DFT results

gas-phase dissociative ionization e⁻ + ZnCl2(NCMe) → ZnCl2⁺ + MeCN + 2 e⁻, NCMe: acetonitrile
functional: r2SCAN-D4//ωB97X-D3(BJ)
remark: not checked against measurements
thermochemical threshold at 0 K: 11.90 eV

the reaction Co(CH3CH(CH3)NCHCHNC(CH3)CH3)(iPr-dad)* → Co(iPr-dad)* + CH3CH(CH3)NCHCHNC(CH3)CH3* on Al/Co-terminated CoAl(110), iPr-dad: 1,4-diisopropyl-1,4-diazabutadiene
functional: harmonic transition-state theory on optB88-vdW//rev-vdW-DF2
remark: the same calculation in rev-vdW-DF2 missed its lab check on barriers; the barrier may be far too high, as the path may not begin at the reactant's lowest pose
common logarithm of the rate constant of the back reaction in s⁻¹ per site, at 300 °C and unit coverages: -1.6